Computed values

amorphous SiO2 with 4.1 OH per nm², reaction [C2H3O2]* + WF6 → F* + [C2H3O2]WF5 at a full inhibitor layer of acetic acid (bound by AcOH + OH* → C2H3O2* + H2O; 3.4 per nm²), less one molecule per cell,, 1.45 nm² cell, gas at 10 Pa by transition-state theory on optB88-vdW//r2SCAN+rVV10 (remark: not checked against measurements; an unconfirmed saddle; one patch of a glass that a learned potential made; the slab has a lower form; with estimated vibrations) => log10 of the net turnover frequency in s⁻¹ at 250 °C, neglecting competing reactions -6.0, log10 of the net turnover frequency in s⁻¹ at 400 °C, neglecting competing reactions -5.1, log10 of the net turnover frequency in s⁻¹ at 550 °C, neglecting competing reactions -4.6
amorphous Al$_2$O$_3$ with 7.2 OH per 100 Å² of surface, reaction O-H* + MoO2Cl2 → O-MoO2Cl* + HCl at a full inhibitor layer of isopropanol (bound by iPrOH + OH* → C3H7O* + H2O; 3.6 per nm²), 1.11 nm² cell, gas at 10 Pa by transition-state theory on ωB97M-V//r2SCAN+rVV10 (remark: not checked against measurements; one patch of a glass that a learned potential made; the slab has a lower form; with estimated vibrations) => log10 of the net turnover frequency in s⁻¹ at 250 °C, neglecting competing reactions -1.5, log10 of the net turnover frequency in s⁻¹ at 400 °C, neglecting competing reactions -1.5, log10 of the net turnover frequency in s⁻¹ at 550 °C, neglecting competing reactions -1.4
TiN(100) (clean surface), reaction MoO2Cl2 → MoO2Cl* + Cl* at a full inhibitor layer of hexafluoroacetylacetone (enol) (bound by Hhfac → C5HO2F6* + ½ H2; 2.8 per nm²), 1.78 nm² cell, gas at 10 Pa by transition-state theory on r2SCAN+rVV10 (remark: not checked against measurements; an unconfirmed saddle; its electronic state is in doubt; the product can fall back, so it assumes a further step that takes 1 s; with estimated vibrations) => log10 of the net turnover frequency in s⁻¹ at 250 °C, neglecting competing reactions -15.8, log10 of the net turnover frequency in s⁻¹ at 400 °C, neglecting competing reactions -15.4, log10 of the net turnover frequency in s⁻¹ at 550 °C, neglecting competing reactions -15.2
bare Ru(0001), reaction [C2H3O2]* + Ru(dmbd)(CO)3 → [C2H3O2]Ru(dmbd)(CO)2* + CO (Ru(dmbd)(CO)3 = tricarbonyl(2,3-dimethylbutadiene)ruthenium) at a full inhibitor layer of acetic acid (bound by AcOH → C2H3O2* + ½ H2; 7.6 per nm²), 1.57 nm² cell, gas at 10 Pa by transition-state theory on rev-vdW-DF2//r2SCAN+rVV10 (remark: not checked against measurements; an unconfirmed saddle; with estimated vibrations) => log10 of the net turnover frequency in s⁻¹ at 150 °C, neglecting competing reactions -27.8, log10 of the net turnover frequency in s⁻¹ at 250 °C, neglecting competing reactions -23.0, log10 of the net turnover frequency in s⁻¹ at 350 °C, neglecting competing reactions -19.7
amorphous WO$_3$ with 4.1 × 10¹⁴ OH/cm² (model of W native oxide), reaction O-H* + Ru(EtCp)2 → O-Ru(EtCp)* + EtCpH (Ru(EtCp)2 = bis(ethylcyclopentadienyl)ruthenium) at a full inhibitor layer of acetic acid (bound by AcOH + OH* → C2H3O2* + H2O; 3.4 per nm²), 1.46 nm² cell, gas at 10 Pa by transition-state theory on rev-vdW-DF2//r2SCAN+rVV10 (remark: not checked against measurements; from a constrained structure, not a true saddle; one patch of a glass that a learned potential made; with estimated vibrations) => log10 of the net turnover frequency in s⁻¹ at 150 °C, neglecting competing reactions -28.1, log10 of the net turnover frequency in s⁻¹ at 250 °C, neglecting competing reactions -22.9, log10 of the net turnover frequency in s⁻¹ at 350 °C, neglecting competing reactions -19.4
clean (110) facet of Mo, reaction MoO2Cl2 → MoO2Cl* + Cl* at a full inhibitor layer of hexanethiol (bound by HexSH → C6H13* + S* + ½ H2; 2.6 per nm²), less one molecule per cell,, 1.54 nm² cell, gas at 10 Pa by transition-state theory on r2SCAN+rVV10 (remark: not checked against measurements; an upper limit; with estimated vibrations) => log10 of the net turnover frequency in s⁻¹ at 250 °C, neglecting competing reactions 4.2, log10 of the net turnover frequency in s⁻¹ at 400 °C, neglecting competing reactions 4.2, log10 of the net turnover frequency in s⁻¹ at 550 °C, neglecting competing reactions 4.1
amorphous HfO$_2$ with 6.7 OH per 100 Å² of surface, reaction HfI4 → HfI3* + I*, 1.19 nm² cell, gas at 10 Pa by transition-state theory on HSE06-D3(BJ)//r2SCAN+rVV10 (remark: r2SCAN+rVV10 missed its lab check on sticking probabilities; one patch of a glass that a learned potential made; the product can fall back, so it assumes a further step that takes 1 s) => log10 of the net turnover frequency in s⁻¹ at 150 °C, neglecting competing reactions -4.4, log10 of the net turnover frequency in s⁻¹ at 250 °C, neglecting competing reactions -3.7, log10 of the net turnover frequency in s⁻¹ at 350 °C, neglecting competing reactions -3.2, log10 of the net turnover frequency in s⁻¹ at 450 °C, neglecting competing reactions -2.8
NH$_2$/NH-terminated amorphous Si$_3$N$_4$ (4.3 NH$_2$/nm², 4.3 NH/nm²), reaction [C2H3O2]* + Mo(cht)(CO)3 → [C2H3O2]Mo(cht)(CO)2* + CO (Mo(cht)(CO)3 = tricarbonyl(cycloheptatriene)molybdenum) at a full inhibitor layer of acetic acid (bound by AcOH + NH2* → C2H3O2* + NH3; 4.3 per nm²), less one molecule per cell,, 1.16 nm² cell, gas at 10 Pa by transition-state theory on optB88-vdW//r2SCAN+rVV10 (remark: not checked against measurements; an unconfirmed saddle; its edge-sharing tetrahedra may be unusually reactive; one patch of a glass that a learned potential made; the separated products may be too high; the slab has a lower form; with estimated vibrations) => log10 of the net turnover frequency in s⁻¹ at 150 °C, neglecting competing reactions -8.6, log10 of the net turnover frequency in s⁻¹ at 250 °C, neglecting competing reactions -7.2, log10 of the net turnover frequency in s⁻¹ at 350 °C, neglecting competing reactions -6.2
clean (110) facet of W, reaction Zr(NMe2)4 → Zr(NMe2)3* + NMe2* (Zr(NMe2)4 = tetrakis(dimethylamido)zirconium) at a full inhibitor layer of acetic acid (bound by AcOH → C2H3O2* + ½ H2; 7.4 per nm²), less one molecule per cell,, 1.48 nm² cell, gas at 10 Pa by transition-state theory on optB88-vdW//r2SCAN+rVV10 (remark: not checked against measurements; a higher saddle may lie on the way; from a constrained structure, not a true saddle; the inhibitors move aside, over an unknown barrier; the product can fall back, so it assumes a further step that takes 1 s; with estimated vibrations) => log10 of the net turnover frequency in s⁻¹ at 150 °C, neglecting competing reactions -36.3, log10 of the net turnover frequency in s⁻¹ at 250 °C, neglecting competing reactions -30.7, log10 of the net turnover frequency in s⁻¹ at 350 °C, neglecting competing reactions -28.4
clean (111) facet of Cu, reaction Hf(MeCp)2Me(OMe) → Hf(MeCp)2(OMe)* + Me* (Hf(MeCp)2Me(OMe) = methoxo(methyl)bis(methylcyclopentadienyl)hafnium) at a full inhibitor layer of 3-hexyne (bound by hexyne → C6H9* + ½ H2; 2.7 per nm²), 1.48 nm² cell, gas at 10 Pa by transition-state theory on optB88-vdW//r2SCAN+rVV10 (remark: not checked against measurements; a product has no bond to the surface, and might desorb; an unconfirmed saddle; the inhibitors move aside, over an unknown barrier; with estimated vibrations) => log10 of the net turnover frequency in s⁻¹ at 150 °C, neglecting competing reactions -24.4, log10 of the net turnover frequency in s⁻¹ at 250 °C, neglecting competing reactions -22.3, log10 of the net turnover frequency in s⁻¹ at 350 °C, neglecting competing reactions -21.1
amorphous MoO$_3$ surface bearing 4.1 OH groups per square nanometer, a model of the native oxide on Mo metal, reaction Hf(NMe2)4 → Hf(NMe2)3* + NMe2* (Hf(NMe2)4 = tetrakis(dimethylamido)hafnium) at a full inhibitor layer of butanethiol (bound by BuSH + OH* → C4H9S* + H2O; 4.1 per nm²), less one molecule per cell,, 1.46 nm² cell, gas at 10 Pa by transition-state theory on rev-vdW-DF2//r2SCAN+rVV10 (remark: not checked against measurements; from a constrained structure, not a true saddle; in the adsorbed product the ligand only bridges to the surface; one patch of a glass that a learned potential made; the product can fall back, so it assumes a further step that takes 1 s; with estimated vibrations) => log10 of the net turnover frequency in s⁻¹ at 150 °C, neglecting competing reactions -8.5, log10 of the net turnover frequency in s⁻¹ at 250 °C, neglecting competing reactions -10.0, log10 of the net turnover frequency in s⁻¹ at 350 °C, neglecting competing reactions -10.9
hydroxylated m-ZrO$_2$($\bar{1}$11) surface (4.5 bridging OH/nm²), reaction HfCp(OMe)3 → Hf(C5H5)(OMe)2* + OMe* (with one of the surface's OH pulled off it and onto the Hf; HfCp(OMe)3 = (cyclopentadienyl)trimethoxohafnium), 1.33 nm² cell, gas at 10 Pa by transition-state theory on rev-vdW-DF2//r2SCAN+rVV10 (remark: this method missed its lab check on sticking probabilities; includes a rearrangement of the surface; the product can fall back, so it assumes a further step that takes 1 s; the product is barely a minimum; with estimated vibrations) => log10 of the net turnover frequency in s⁻¹ at 150 °C, neglecting competing reactions -10.4, log10 of the net turnover frequency in s⁻¹ at 250 °C, neglecting competing reactions -8.2, log10 of the net turnover frequency in s⁻¹ at 350 °C, neglecting competing reactions -6.7, log10 of the net turnover frequency in s⁻¹ at 450 °C, neglecting competing reactions -5.8